Relaxed structures from a DFT study of these cases:
- Zn in place of one Cu atom in the top plane of the Cu(100) surface
- Zn in place of one Cu atom 1.8 Å below the Cu(100) surface
- Zn in place of one Cu atom 3.6 Å below the Cu(100) surface
- Zn in place of one Cu atom 5.4 Å below the Cu(100) surface

They can include metastable forms, forms that only their symmetry keeps from distorting, and reference structures, such as a clean host or a free molecule. Many lattices were held, and may come from another functional. Learned potentials proposed many of the starting structures, and made any amorphous part.

A slab (62 Cu and 1 Zn atoms), relaxed in rev-vdW-DF2 with the first 18 atoms held:
63
Lattice="7.6515 0 0 0 7.6515 0 0 0 24.3" pbc="T T F"
Cu 1.275 1.275 5.5
Cu 3.826 1.275 5.5
Cu 6.376 1.275 5.5
Cu 1.275 3.826 5.5
Cu 3.826 3.826 5.5
Cu 6.376 3.826 5.5
Cu 1.275 6.376 5.5
Cu 3.826 6.376 5.5
Cu 6.376 6.376 5.5
Cu 0 0 7.303
Cu 2.55 0 7.303
Cu 5.101 0 7.303
Cu 0 2.55 7.303
Cu 2.55 2.55 7.303
Cu 5.101 2.55 7.303
Cu 0 5.101 7.303
Cu 2.55 5.101 7.303
Cu 5.101 5.101 7.303
Cu 1.275 1.275 9.108
Cu 3.826 1.275 9.108
Cu 6.376 1.275 9.108
Cu 1.275 3.826 9.108
Cu 3.826 3.826 9.108
Cu 6.376 3.825 9.108
Cu 1.275 6.376 9.108
Cu 3.825 6.376 9.108
Cu 6.376 6.376 9.107
Cu 2.549 2.549 10.903
Cu 5.102 2.55 10.913
Cu 7.65 2.55 10.914
Cu 2.55 5.102 10.913
Cu 5.102 5.102 10.912
Cu 7.65 5.102 10.913
Cu 2.55 7.65 10.914
Cu 5.102 7.65 10.913
Cu 7.65 7.65 10.913
Cu 1.277 1.277 12.712
Cu 3.823 1.277 12.712
Cu 6.375 1.275 12.718
Cu 1.277 3.823 12.712
Cu 3.823 3.823 12.711
Cu 6.375 3.826 12.718
Cu 1.275 6.375 12.718
Cu 3.826 6.375 12.718
Cu 6.375 6.375 12.724
Cu 0.002 0.002 14.52
Cu 2.549 0.001 14.518
Cu 5.098 0.002 14.52
Cu 0.001 2.549 14.519
Cu 2.549 2.549 14.519
Cu 5.099 2.549 14.519
Cu 0.001 5.098 14.52
Cu 2.549 5.099 14.519
Cu 5.098 5.098 14.521
Cu 1.276 1.276 16.279
Cu 3.824 1.276 16.279
Cu 6.375 1.283 16.279
Cu 1.276 3.824 16.279
Cu 3.823 3.824 16.279
Cu 6.374 3.813 16.279
Cu 1.283 6.375 16.279
Cu 3.813 6.374 16.278
Zn 6.374 6.374 16.401

A slab (62 Cu and 1 Zn atoms), relaxed in rev-vdW-DF2 with the first 18 atoms held:
63
Lattice="7.6515 0 0 0 7.6515 0 0 0 24.3" pbc="T T F"
Cu 1.275 1.275 5.5
Cu 3.826 1.275 5.5
Cu 6.376 1.275 5.5
Cu 1.275 3.826 5.5
Cu 3.826 3.826 5.5
Cu 6.376 3.826 5.5
Cu 1.275 6.376 5.5
Cu 3.826 6.376 5.5
Cu 6.376 6.376 5.5
Cu 0 0 7.303
Cu 2.55 0 7.303
Cu 5.101 0 7.303
Cu 0 2.55 7.303
Cu 2.55 2.55 7.303
Cu 5.101 2.55 7.303
Cu 0 5.101 7.303
Cu 2.55 5.101 7.303
Cu 5.101 5.101 7.303
Cu 1.275 1.276 9.112
Cu 3.826 1.276 9.113
Cu 6.376 1.276 9.112
Cu 1.276 3.826 9.113
Cu 3.826 3.826 9.111
Cu 6.376 3.826 9.113
Cu 1.275 6.376 9.112
Cu 3.826 6.376 9.113
Cu 6.376 6.376 9.112
Cu 0 0 10.921
Cu 2.551 0 10.922
Cu 5.1 0 10.922
Cu 0 2.552 10.922
Cu 2.552 2.552 10.921
Cu 5.1 2.552 10.921
Cu 0 5.1 10.922
Cu 2.552 5.1 10.921
Cu 5.1 5.1 10.921
Cu 1.282 1.282 12.731
Cu 3.826 1.278 12.736
Cu 6.369 1.282 12.731
Cu 1.277 3.826 12.736
Cu 3.826 3.826 12.735
Cu 6.374 3.826 12.736
Cu 1.282 6.37 12.731
Cu 3.826 6.374 12.736
Cu 6.369 6.37 12.731
Zn 0 0 14.557
Cu 2.562 0 14.56
Cu 5.09 0 14.56
Cu 0 2.562 14.56
Cu 2.552 2.552 14.555
Cu 5.1 2.552 14.555
Cu 0 5.09 14.56
Cu 2.552 5.1 14.555
Cu 5.1 5.1 14.555
Cu 1.284 1.284 16.337
Cu 3.826 1.279 16.322
Cu 6.368 1.284 16.337
Cu 1.279 3.827 16.322
Cu 3.826 3.827 16.317
Cu 6.373 3.827 16.322
Cu 1.284 6.368 16.337
Cu 3.826 6.373 16.321
Cu 6.368 6.368 16.337

A slab (62 Cu and 1 Zn atoms), relaxed in rev-vdW-DF2 with the first 18 atoms held:
63
Lattice="7.6515 0 0 0 7.6515 0 0 0 24.3" pbc="T T F"
Cu 1.275 1.275 5.5
Cu 3.826 1.275 5.5
Cu 6.376 1.275 5.5
Cu 1.275 3.826 5.5
Cu 3.826 3.826 5.5
Cu 6.376 3.826 5.5
Cu 1.275 6.376 5.5
Cu 3.826 6.376 5.5
Cu 6.376 6.376 5.5
Cu 0 0 7.303
Cu 2.55 0 7.303
Cu 5.101 0 7.303
Cu 0 2.55 7.303
Cu 2.55 2.55 7.303
Cu 5.101 2.55 7.303
Cu 0 5.101 7.303
Cu 2.55 5.101 7.303
Cu 5.101 5.101 7.303
Cu 1.276 1.276 9.111
Cu 3.826 1.276 9.112
Cu 6.375 1.276 9.111
Cu 1.276 3.826 9.112
Cu 3.828 3.828 9.112
Cu 6.374 3.828 9.112
Cu 1.276 6.375 9.111
Cu 3.828 6.374 9.112
Cu 6.374 6.374 9.111
Cu 5.101 0 10.926
Cu 2.557 2.558 10.917
Cu 5.101 2.551 10.926
Cu 7.643 2.557 10.917
Cu 0 5.102 10.926
Cu 2.55 5.101 10.926
Cu 5.101 5.102 10.929
Cu 2.557 7.644 10.917
Cu 7.643 7.644 10.917
Zn 1.276 1.276 12.747
Cu 3.837 1.276 12.747
Cu 6.365 1.276 12.748
Cu 1.276 3.837 12.747
Cu 3.828 3.828 12.745
Cu 6.373 3.828 12.745
Cu 1.276 6.366 12.747
Cu 3.828 6.374 12.745
Cu 6.374 6.374 12.746
Cu 2.558 2.559 14.577
Cu 5.101 2.553 14.567
Cu 7.643 2.559 14.577
Cu 2.552 5.101 14.567
Cu 5.101 5.101 14.563
Cu 7.65 5.102 14.567
Cu 2.558 7.643 14.577
Cu 7.643 7.643 14.577
Cu 5.101 7.65 14.568
Cu 1.276 1.277 16.325
Cu 3.83 1.277 16.331
Cu 6.372 1.277 16.33
Cu 1.277 3.831 16.331
Cu 3.829 3.83 16.333
Cu 6.373 3.83 16.332
Cu 1.276 6.372 16.33
Cu 3.83 6.373 16.332
Cu 6.373 6.373 16.332

A slab (62 Cu and 1 Zn atoms), relaxed in rev-vdW-DF2 with the first 18 atoms held:
63
Lattice="7.6515 0 0 0 7.6515 0 0 0 24.3" pbc="T T F"
Cu 1.275 1.275 5.5
Cu 3.826 1.275 5.5
Cu 6.376 1.275 5.5
Cu 1.275 3.826 5.5
Cu 3.826 3.826 5.5
Cu 6.376 3.826 5.5
Cu 1.275 6.376 5.5
Cu 3.826 6.376 5.5
Cu 6.376 6.376 5.5
Cu 0 0 7.303
Cu 2.55 0 7.303
Cu 5.101 0 7.303
Cu 0 2.55 7.303
Cu 2.55 2.55 7.303
Cu 5.101 2.55 7.303
Cu 0 5.101 7.303
Cu 2.55 5.101 7.303
Cu 5.101 5.101 7.303
Cu 1.282 1.282 9.108
Cu 3.826 1.277 9.116
Cu 6.369 1.282 9.108
Cu 1.277 3.826 9.116
Cu 3.826 3.826 9.117
Cu 6.374 3.826 9.116
Cu 1.282 6.369 9.108
Cu 3.826 6.374 9.116
Cu 6.369 6.369 9.108
Zn 0 0 10.936
Cu 2.562 0 10.935
Cu 5.089 0 10.935
Cu 0 2.562 10.935
Cu 2.552 2.553 10.935
Cu 5.099 2.553 10.935
Cu 0 5.09 10.935
Cu 2.552 5.099 10.935
Cu 5.099 5.099 10.935
Cu 1.283 1.283 12.764
Cu 3.826 1.278 12.755
Cu 6.368 1.283 12.764
Cu 1.278 3.826 12.755
Cu 3.826 3.826 12.752
Cu 6.374 3.826 12.755
Cu 1.283 6.369 12.764
Cu 3.826 6.374 12.755
Cu 6.368 6.369 12.764
Cu 0 0 14.57
Cu 2.553 0 14.571
Cu 5.099 0 14.571
Cu 0 2.553 14.572
Cu 2.553 2.554 14.573
Cu 5.098 2.554 14.573
Cu 0 5.099 14.571
Cu 2.553 5.098 14.573
Cu 5.098 5.098 14.573
Cu 1.276 1.277 16.326
Cu 3.826 1.277 16.332
Cu 6.375 1.277 16.326
Cu 1.277 3.826 16.332
Cu 3.826 3.826 16.341
Cu 6.374 3.827 16.332
Cu 1.276 6.376 16.326
Cu 3.826 6.375 16.332
Cu 6.375 6.376 16.326
